compound & case & method & remark & Arrhenius activation energy of molecular desorption (250 °C) [eV] & log10 of the rate constant of molecular desorption in s⁻¹ (150 °C) & log10 of the rate constant of molecular desorption in s⁻¹ (250 °C) & log10 of the rate constant of molecular desorption in s⁻¹ (350 °C) \\
\hline
amorphous HfO2 surface with an OH density of 6.7 nm⁻² & dimethylbis(methylcyclopentadienyl)hafnium adsorbed on a full inhibitor layer of acetylacetone (enol) (bound by Hacac + OH* → C5H7O2* + H2O; 3.3 per nm²), less one molecule per cell,, surface cell area 1.19 nm² & transition-state theory on optB88-vdW//r2SCAN+rVV10 & not checked against measurements; one patch of a glass that a learned potential made; with estimated vibrations & 0.83 & 8.4 & 10.3 & 11.6 \\